Calculations on Rh in #225 (shear plane (111), shear direction [1-10], remaining stresses zero) with r2SCAN meta-GGA yield a distance between the Rh-Rh neighbours that the load stretches most (at 14% shear strain) of 2.887 Å and a distance between the Rh-Rh neighbours that the load stretches most (at 17.5% shear strain) of 2.958 Å.